First-principles data

Q: What does hybrid DFT (HSE06) give for CaSiF6 (#166)?
A: The magnetic moment per atom is 0.00 Bohr magnetons per atom.

Task: estimate the DFT (r2SCAN) result for CrN (P21/m).
Answer: max. atomic moment 2.56 Bohr magnetons, saturation magnetisation μ_0M_s 0.00 T, unsigned degree of spin polarisation at EF 0.0 % and min(E_non-FM) − EFM -150 meV per magnetic atom
When CrN (NaCl type) is measured, the ordered moment is 2.4 μB (for Cr, low temperature, neutron diffraction).

Q: What does hybrid DFT (HSE06) give for tetragonal PbVO3?
A: The theoretical smallest direct gap is 3.24 eV.

Q: What does DFT (r2SCAN) give for La2YCl9 (#173)?
A: The magnetic moment per atom is 0.00 Bohr magnetons per atom.

Q: What does DFT (r2SCAN) give for Pt3VO8 (C2/m)?
A: The mass per unit volume is 10.02 g/cm3, the energy relative to the most stable decomposition products is 12 meV/atom and the E_coh is 4.85 eV per atom.

Task: estimate the DFT (r2SCAN) result for SrIrZn2 (#63) (nonmagnetic calculation).
Answer: mass per unit volume 7.98 g/cm3, E_coh 3.32 eV per atom and DOS at the Fermi level 0.55 per eV per atom

Task: estimate the r2SCAN+rVV10 result for SrIn2Ta2O7 (C2/m).
Answer: K0 86 GPa

Task: estimate the DFT (r2SCAN) result for ZrNb2Fe3C (#141).
Answer: mass per unit volume 7.65 g/cm3, E_coh 6.02 eV per atom and DOS at the Fermi level 0.619 per eV per atom

Q: What does DFT (PBE) give for LaB3O6 (#66)?
A: The magnetic moment per atom is 0.00 Bohr magnetons per atom.

Task: estimate the r2SCAN+U result for Li4FeCl6F (F-43m).
Answer: spin polarisation of the current along its most favourable direction 0.0 %, largest altermagnetic band splitting 0.00 eV and average altermagnetic spin splitting 0.000 eV

Q: What does r2SCAN+U give for GaMoO3 (#12)?
A: The formation energy per atom is -2.06 eV per atom.

Q: What does DFT (r2SCAN) give for the (101) surface of beta-Li2TiO3 (C2/c)?
A: The E_surf is 0.87 J/m².

Task: estimate the DFT (r2SCAN) result for Mn5Co3Sb4 (#215).
Answer: mass per unit volume 7.69 g/cm3, energy relative to the most stable decomposition products 65 meV/atom, E_coh 3.51 eV per atom and DOS at the Fermi level 0.35 per eV per atom

Task: estimate the r2SCAN+D4 result for CNBr (#59).
Answer: formation energy per atom 0.51 eV per atom
Measurements on CNBr (Pmmn) find a formation enthalpy of 33.58 kcal/mol (298 K).

Task: estimate the r2SCAN+rVV10 result for Tl2HgGeS4 (#121).
Answer: magnetic moment per atom 0.00 Bohr magnetons per atom

Task: estimate the r2SCAN+rVV10 result for Nb3Cl7 (#8).
Answer: theoretical electronic band gap 0.53 eV

Task: estimate the DFT (PBE) result for K4LiBO4 (#23).
Answer: volume 15.1 Å³/atom

Q: What does HSE06 with spin-orbit coupling give for SnP2Se6 (#146)?
A: The theoretical electronic band gap is 1.33 eV.

Q: What does DFT (PBEsol) give for LaNi2As2 (I4/mmm)?
A: The mass per unit volume is 8.07 g/cm3 and the DOS at the Fermi level is 0.42 per eV per atom.

Task: estimate the hybrid DFT (HSE06) result for MgAl3SiAs5 (#20).
Answer: theoretical electronic band gap 2.00 eV

Q: What does hybrid DFT (HSE06) give for LiCaYF6 (I41/a)?
A: The theoretical smallest direct gap is 9.80 eV.

Task: estimate the hybrid DFT (HSE06) result for BiCuOTe (P4/nmm).
Answer: theoretical electronic band gap 0.43 eV
In experiments on BiCuOTe (P4/nmm), the optical gap is 0.4 eV (optical absorption).

Q: What does DFT (r2SCAN) give for TcCl3 (#167)?
A: The formation energy per atom is -0.86 eV per atom.

Q: What does r2SCAN+U fit to orders give for La2CoMnO6 (#14)?
A: The spin-wave bandwidth from exchange constants fitted to magnetic orderings is 133 meV, the θCW (fit to energies of magnetic configurations) is 379 K and the spin-wave stiffness D from energy mapping is 161 meV Å².

Task: estimate the optB86b-vdW result for Tl3SbSe3 (R3m).
Answer: formation energy per atom -0.29 eV per atom

Q: What does DFT (r2SCAN) give for TcMn6Ir6 (#139)?
A: The volume is 13.8 Å³/atom.

Task: estimate the r2SCAN+D4 result for TiIBr2 (Cmcm).
Answer: mass per unit volume 4.47 g/cm3

Q: What does r2SCAN+rVV10 give for Cs4RbAgBi2 (#166)?
A: The volume is 46.2 Å³/atom.

Q: What does DFT (r2SCAN) give for Mo2ZnN (#187)?
A: The mass per unit volume is 8.92 g/cm3, the E_coh is 4.58 eV per atom and the DOS at the Fermi level is 0.62 per eV per atom.

Task: estimate the DFT (PBE) result for Ni6Fe3Se4S4 (#160).
Answer: K0 113 GPa

Task: estimate the r2SCAN+U result for NiCoF6 (R-3).
Answer: max. atomic moment 1.71 Bohr magnetons, saturation magnetisation μ_0M_s 0.40 T and min(E_non-FM) − EFM 12.9 meV per magnetic atom

Task: estimate the DFT (r2SCAN) result for Ti3Ni4Sb4 (I-42m).
Answer: formation energy per atom -0.63 eV per atom